DFT results

Crystal & Space group & Case & Functional & Remark & Theoretical lowest direct band-gap energy E_dir [eV] & experimental value \\
\hline
InGa7P5As3 & No. 8 & +2% [010] uniaxial strain & HSE06@PBE & doubtful: the k-mesh, or the interpolation on it, may be too coarse & 1.419 & - \\
HfGeSi2O8 & I-4m2 & on the lattice of HfZrSi2O8 & DFT-HSE06 & - & 2.300 & - \\
SrPbTiSnO6 & No. 25 & biaxial ε_∥ = +3%, (001) plane & HSE03 & - & 3.695 & - \\
Bi2Te2Se & - & two-dimensional structure, biaxially strained in plane by +1.6% & WC & - & 1.093 & - \\
BT2 & No. 5 & - & PBE0 & - & 4.832 & - \\
Sc3InN4 & Cmmm & - & DFT-PBE & - & 0.812 & - \\
rocksalt magnesium selenide & No. 225 & - & PBE0 & - & 4.355 & MgSe (zincblende, F-43m): band gap = 4.0 eV \\
alpha-LiH2N & I-4 & - & DFT-PBEsol & - & 3.480 & - \\